Simulation summary

Q: What does PBEsol give for the (001) surface of SiGe in C2/m, No. 12 (H-terminated 20.1 Å slab)?
A: The shortest distance between two atoms other than H is 2.345 Å.